Simulation summary

compound	space group	functional	E(VB) − E(VB−1) [eV]
CsAuSnS3	C2/m	r2SCAN+rVV10	0.01
MgZr2F10	C2/c	r2SCAN	0.00
AgNaKPS4	I-4, #82	r2SCAN	0.62
CsGeP	P63mc, #186	r2SCAN+rVV10	1.05
C23H19N3S2	C2, #5	r2SCAN+rVV10	0.06
SnPdTe3	C2/m, #12	r2SCAN+rVV10	0.16
Ba8As5Cl	I-4, #82	r2SCAN+rVV10	0.00
C8H6BCl2N	P-1, #2	r2SCAN+rVV10	0.03
Zn3As2O8	P21/c, #14	r2SCAN	0.00
PdNaKCl6	P312, #149	r2SCAN+rVV10	0.02
NbNa2FrSe4	I-42m, #121	r2SCAN+rVV10	0.00
C16H8F6O2	P21/c	r2SCAN+rVV10	0.00